Formula & Symmetry & System & Method & Remark & Result \\
\hline
Pb$_3$Ge$_2$Si & P3m1, #156 & - & PBEsol & - & B$_0$ 43 GPa \\
WSnS$_2$Te$_2$ & C2, #5 & - & r2SCAN & - & wavenumber of the lowest-lying optical phonon at the Brillouin zone centre (negative if imaginary) 24.08 cm⁻¹ \\
KAgAu2Se2 & C2/m & - & PET-OMat-S (machine-learned potential) & - & E$_f$ -0.5 eV/atom \\
Ni3PtSi8 & Pm-3m & - & vdW-DF-cx & - & density of electronic states g(E) within roughly 0.4 eV on either side of the Fermi level 0.286 states/eV per atom; ΔE$_{mix}$ vs. Fm$\bar{3}$m NiSi$_2$ and Fm$\bar{3}$m PtSi$_2$ 16.28 meV atom⁻¹ \\
Sc$_2$S$_2$Se & R$\bar{3}$m, #166 & - & r2SCAN+D3(BJ) & - & m$_h$* (harmonic average over directions) 0.937 m₀ \\
Zn$_2$Al$_2$Se$_3$Te$_2$ & P$\bar{3}$m1, #164 & - & HSE06+D3 & - & crystallographic density D$_x$ 4.984 g/cm³; mean nearest-neighbor separation 2.496 angstrom; lattice constant a 3.981 angstrom; unit cell dimension c 16.43 angstrom; mean Zn-site bond distance (CN = 6) 2.688 angstrom \\
MgScNO & P4/mmm, #123 & uniaxially strained by +1.2% along [001] & r2SCAN & - & energy relative to the unstrained structure 1.344 meV atom⁻¹; applied uniaxial stress (σ > 0 for tension) 3.524 GPa \\
CsNa$_2$Au$_3$Bi$_2$ & R$\bar{3}$m, #166 & - & rev-vdW-DF2 & doubtful: it relaxed to a cell whose proportions differ from the given one's by over 8% & atomic volume 29 Å³ per atom \\
Fr$_2$NbOF$_5$ & I4mm, #107 & uniaxially strained by -3% along [100] & HSE06 & - & calculated E$_g$ (direct) 6.274 eV \\
Si$_4$GeSn$_3$ & Cmm2, #35 & (001) biaxial strain, ε$_∥$ = +4.5%, ε$_⊥$ = 0 & GFN1-xTB (tight binding) & - & wavenumber of the lowest-lying optical phonon at the Brillouin zone centre (negative if imaginary) 45.70 cm⁻¹ \\
Pt5Se6Te4 & P3m1 & at 1.5 GPa & rVV10 & without LO-TO splitting & highest optical phonon frequency at Γ 191 cm⁻¹ \\
YSi$_2$NbO$_8$ & I$\bar{4}$m2, #119 & - & r2SCAN & without LO-TO splitting & highest optical phonon frequency at Γ 1068 cm⁻¹ \\
Sn$_5$STe$_4$ & R$\bar{3}$m, #166 & - & PBEsol & - & stiffness matrix element C44 49.72 GPa; Poisson's ratio ν$_H$ in the Hill approximation 0.255; polycrystalline P-wave velocity 3.703 km/s; polycrystalline transverse sound velocity 2.124 km/s; elastic Debye temperature θ$_D$ 227.6 K \\
CaBaO4 & Cmmm & - & SevenNet-0 (machine-learned potential) & - & atomic volume 15 Å³ per atom \\
La$_4$Te$_3$SeS$_2$ & Pm, #6 & - & LDA & doubtful: it includes the strain energy of another functional's geometry & ΔE$_{mix}$ vs. R$\bar{3}$m La$_2$Te$_2$S and R$\bar{3}$m La$_2$Se$_2$S 2.477 meV atom⁻¹ \\
NbPt$_3$ & P4/mmm, #123 & - & PET-OMAD-S (machine-learned potential) & - & E$_f$ -0.4 eV/atom \\
HfZrO$_4$ & Cmmm, #65 & under biaxial strain of +1.5% in the (100) plane & PET-MAD-S 1.6 (machine-learned potential) & - & isotropic average of the lattice thermal conductivity tensor at 300 K 14.23 W/m·K; κ$_l$,avg (300 K, no isotope scattering) 14.34 W/m·K \\
La$_2$LuAlO$_6$ & R$\bar{3}$, #148 & - & r2SCAN & - & lattice constant a 5.694 angstrom; unit cell dimension c 13.61 angstrom; crystallographic density D$_x$ 7.506 g/cm³; mean nearest-neighbor separation 2.044 angstrom \\
YGe$_2$NbO$_8$ & I$\bar{4}$m2, #119 & - & r2SCAN & - & lattice constant a 6.780 angstrom; unit cell dimension c 6.218 angstrom; crystallographic density D$_x$ 5.288 g/cm³; mean nearest-neighbor separation 1.816 angstrom \\
Lu$_2$BiSbO$_6$ & R3, #146 & (0001) biaxial strain, ε$_∥$ = +1%, ε$_⊥$ = 0 & HSE06 & - & calculated E$_g$ (direct) 4.275 eV \\
Ru$_2$PtPd & P4/mmm, #123 & - & HSE06 & - & stiffness matrix element C13 229.6 GPa; stiffness matrix element C33 408.2 GPa; stiffness matrix element C44 187.2 GPa; Poisson's ratio ν$_H$ in the Hill approximation 0.300; polycrystalline P-wave velocity 5.626 km/s; polycrystalline transverse sound velocity 3.009 km/s \\
LaAgOSe & P4/nmm & - & HSE06 & doubtful: it includes the strain energy of another functional's geometry & E$_f$ -2.2 eV/atom \\
GaSbTa$_2$O$_8$ & P2, #3 & - & TASK & - & m$_h$* (harmonic average over directions) 1.142 m₀ \\
W$_2$IrCo & I4/mmm, #139 & - & PBEsol & - & wavenumber of the lowest-lying optical phonon at the Brillouin zone centre (negative if imaginary) 138.6 cm⁻¹; phonon contribution to the basal-plane electrical resistivity at 300 K 7.825 μΩ cm; e-ph resistivity at 300 K (I ∥ c) 8.686 μΩ cm; electron-phonon interaction constant lambda 0.328; conduction-electron mean free path at 300 K 11.48 nm \\